{"compound": "La₂Ir₂Al₂Ga", "space_group": "C2/m", "method": "vdW-DF3-opt1", "D(E) averaged from about 0.4 eV below to about 0.4 eV above EF [states/eV per atom]": 0.598}
{"compound": "La7Bi3N2", "space_group": "Cmmm", "method": "HISS", "D(E) averaged from about 0.4 eV below to about 0.4 eV above EF [states/eV per atom]": 0.626}
{"compound": "Hf₂Ta₂SSe₇", "space_group": "P3m1", "system": "neutral vacant hafnium site (site 1 of 2), 36 atoms/cell", "method": "r²SCAN+D3(BJ)", "D(E) averaged from about 0.4 eV below to about 0.4 eV above EF [states/eV per atom]": 0.437}
{"compound": "Pt₂Ni₃", "space_group": "I4/mmm", "system": "substitutional gallium on the platinum site, substituted fraction x = 1/10", "method": "GGA-PBEsol", "D(E) averaged from about 0.4 eV below to about 0.4 eV above EF [states/eV per atom]": 1.472, "spin polarisation near the Fermi level [%]": -42.19, "total spin moment per cell [μ_B]": 10.57, "maximum spin magnetic moment on a single atom [μ_B]": 0.686}
{"compound": "Ti₃IrO", "space_group": "I4/mcm", "system": "substitutional iron on the iridium site, substituted fraction x = 1/8", "method": "r²SCAN", "D(E) averaged from about 0.4 eV below to about 0.4 eV above EF [states/eV per atom]": 0.684}
{"compound": "GeSi₉C₂", "space_group": "Pmm2", "system": "neutral vacant silicon site (site 6 of 9), 48 atoms/cell", "method": "r²SCAN", "D(E) averaged from about 0.4 eV below to about 0.4 eV above EF [states/eV per atom]": 0.093}
{"compound": "Ba₂Pt₅Ga₄", "space_group": "Fmmm", "system": "substitutional cadmium on the gallium site, substituted fraction x = 1/12", "method": "r²SCAN", "D(E) averaged from about 0.4 eV below to about 0.4 eV above EF [states/eV per atom]": 0.359}
{"compound": "Sr₆IrPt", "space_group": "P3̄1c", "system": "neutral strontium on the platinum site, 32 atoms/cell", "method": "r²SCAN", "D(E) averaged from about 0.4 eV below to about 0.4 eV above EF [states/eV per atom]": 0.654}
{"compound": "Mg2Sc3Hf", "space_group": "P4/mmm", "method": "vdW-DF-C09", "D(E) averaged from about 0.4 eV below to about 0.4 eV above EF [states/eV per atom]": 1.105}
{"compound": "YNi₂Al₃", "space_group": "P6/mmm", "system": "substitutional silicon on the aluminum site (site 1 of 2), substituted fraction x = 1/18", "method": "GGA-PBEsol", "D(E) averaged from about 0.4 eV below to about 0.4 eV above EF [states/eV per atom]": 0.461}
{"compound": "MoSn5", "space_group": "I4/mcm", "method": "r²SCAN", "D(E) averaged from about 0.4 eV below to about 0.4 eV above EF [states/eV per atom]": 0.244}
{"compound": "Ti4GaAlN2", "space_group": "P-6m2", "method": "r²SCAN", "D(E) averaged from about 0.4 eV below to about 0.4 eV above EF [states/eV per atom]": 0.420}